Formula, Space group, Case, Method, Remark, Result
rhombohedral ZnSiO3, "R32, no. 155", -, LDA, doubtful, harmonic average of the effective mass of holes over crystal directions 1.251 m_0
orthorhombic Si2N2O, "Cmc21, no. 36", +2% uniaxial strain parallel to [001], PBEsol+D3, -, calculated band-gap energy 4.88 eV
tetragonal KInTe2, "I4/mcm, no. 140", +1.5% (110) biaxial strain, PBE, -, harmonic average of the effective mass of holes over crystal directions 0.654 m_0; strain-induced change in total energy 1.834 meV atom⁻¹; average in-plane stress (σ_xx + σ_yy)/2 (tensile > 0) 0.541 GPa
rhombohedral Li2TaNbO6, "R3, no. 146", -, TPSS, doubtful, conduction-band effective mass 1.38 m_0